First-principles data

Q: What does DFT (PBEsol) give for AlGaN2 (Pmc21, orthorhombic)?
A: The theoretical direct band gap is 2.984 eV.

Q: What does PBE+U give for Cs3RbCr2O5 (Cm)?
A: The theoretical band gap on the k-point mesh, which may exceed the true gap (0 if below 0.1 eV) is 0.76 eV.